Simulation summary

triclinic C14H16N2O2S (P-1, triclinic)
functional: r²SCAN+rVV10
electron effective mass at 3° from the b axis: 3.4 m_0
effective electron mass at 9° to the a* axis: 4.4 m_0

Tl3B3Se10 (P-1)
functional: r²SCAN
effective electron mass at 14° to the [1−11] direction: 0.59 m_0
electron effective mass along a direction 10° from [100]: 1.2 m_0
effective electron mass at 25° to the [011] direction: 2.3 m_0

monoclinic LiBiGe2O6 (C2/c, monoclinic)
functional: r²SCAN
conduction-band effective mass at 5° from the c axis: 0.63 m_0
me* along b: 0.85 m_0
effective electron mass at 5° to the a* axis: 4.0 m_0

ZnTiO3 (P-1)
functional: r²SCAN
electron effective mass along a direction 8° from [100]: 2.4 m_0
effective electron mass at 22° to the [1−1−1] direction: 5.0 m_0
effective electron mass at 16° to the [01−1] direction: 6.2 m_0

rhombohedral Li5CuF8 (R-3m, rhombohedral)
functional: r²SCAN
effective mass of electrons in the (001) plane: 5.2 m_0
electron mass parallel to the c-axis: 4.8 m_0

monoclinic Rb2K3NaCl6 (C2/m, monoclinic)
functional: r²SCAN+rVV10
me* (13° from c*): 0.44 m_0
conduction-band effective mass normal to that direction: 0.45 m_0

Cs6SF4 (Cmcm)
functional: r²SCAN+rVV10
electron effective mass along the a axis: 0.46 m_0
electron mass parallel to the c-axis: 0.50 m_0
me* along b: 0.53 m_0

tetragonal BaSbSe2F (P4/nmm, tetragonal)
functional: r²SCAN+rVV10
effective mass of electrons in the (001) plane: 0.067 m_0
electron mass parallel to the c-axis: 12 m_0

monoclinic ordered Ta0.5Nb0.5S2 (Pm, monoclinic)
functional: r²SCAN+rVV10
me* along b: 1.2 m_0
electron effective mass along a direction 6° from [100]: 2.5 m_0
me* (6° from c*): 33 m_0

rhombohedral Li3Mg5GeSb3 (R3m, rhombohedral)
functional: r²SCAN
effective mass of electrons in the (001) plane: 0.25 m_0
electron mass parallel to the c-axis: 0.52 m_0

Sc(BF4)3 (P63/m)
functional: r²SCAN
effective mass of electrons in the (001) plane: 46 m_0
electron mass parallel to the c-axis: 4.9 m_0

10H-SiC (P3m1, trigonal)
functional: r²SCAN
effective mass of electrons in the (001) plane: 0.35 m_0
electron mass parallel to the c-axis: 2.8 m_0
expt.: SiC (4H, P63mc): electron mass = 0.42 m_e (in the basal plane, axially averaged analysis, ODCR); SiC (6H, P63mc): electron mass = 2 m_e (along c, 298 K)

monoclinic C5H5AgO4 (C2/c, monoclinic)
functional: r²SCAN+rVV10
me* along b: 1.3 m_0
conduction-band effective mass at 2° from the c axis: 3.4 m_0
effective electron mass at 2° to the a* axis: 23 m_0

monoclinic CuScSe2 (C2/m, monoclinic)
functional: r²SCAN
conduction-band effective mass at 2° from the c axis: 0.58 m_0
me* along b: 1.1 m_0
effective electron mass at 2° to the a* axis: 3.8 m_0

orthorhombic C6H7ClO4S (P2_12_12_1, orthorhombic)
functional: r²SCAN+rVV10
electron effective mass along the a axis: 3.9 m_0
me* along b: 6.5 m_0
electron mass parallel to the c-axis: 7.3 m_0

LiScHfO4 (Imma)
functional: r²SCAN
me* along b: 0.83 m_0
electron effective mass along the a axis: 0.86 m_0
electron mass parallel to the c-axis: 0.88 m_0

Rb2AsCl5 (I4mm)
functional: r²SCAN+rVV10
effective mass of electrons in the (001) plane: 1.1 m_0
electron mass parallel to the c-axis: 1.1 m_0

tetragonal Zr2Pd2AlSb (I-42d, tetragonal)
functional: r²SCAN
effective mass of electrons in the (001) plane: 0.62 m_0
electron mass parallel to the c-axis: 0.83 m_0

triclinic ZnCo2SbO6 (P1, triclinic)
functional: r²SCAN+U
conduction-band effective mass at 4° from the c axis: 1.7 m_0
electron effective mass along a direction 15° from [100]: 7.7 m_0
effective mass of electrons (15° from the normal to the a–c plane): 35 m_0

triclinic C14H20N2S2 (P-1, triclinic)
functional: r²SCAN+rVV10
effective electron mass at 8° to the [1−10] direction: 2.5 m_0
electron effective mass along a direction 20° from [100]: 3.8 m_0
me* (4° from c*): 25 m_0

Ba3Mn2ZrO9 (P63/mmc)
functional: r²SCAN+U
effective mass of electrons in the (001) plane: 18 m_0
electron mass parallel to the c-axis: 22 m_0

tetragonal BaCuCm2O5 (P4/mbm, tetragonal)
functional: r²SCAN
effective mass of electrons in the (001) plane: 7.5 m_0
electron mass parallel to the c-axis: 2.2 m_0

Rb2UO2Se2 (C2/m)
functional: r²SCAN+rVV10
me* along b: 3.3 m_0

monazite CePO4
functional: r²SCAN+U
me* along b: 25 m_0
electron effective mass along a direction 6° from [100]: 25 m_0
me* (6° from c*): 45 m_0